a-InGaZnO4 (cooling rate 270 K/ps), O atom (of a hydroxyl; neighbours Ga at 2.06 Å (which has 5 O), Zn at 2.14 Å (5 O), In at 2.17 Å (6 O); H at 0.964 Å; 0.96 Å from the defect) at interstitial H (charge +1; as a hydroxyl; nearest metals Ga at 2.3 Å, In at 2.5 Å, Ga at 2.5 Å, Zn at 2.6 Å and Ga at 2.7 Å) by r2SCAN ΔSCF (remark: a learned potential made the glass; without the cell's charged background, about 0.2 eV higher per unit of positive charge) → core-electron binding energy shift ΔCEBE of O 1s from the O mean in the defect-free film 1.99 eV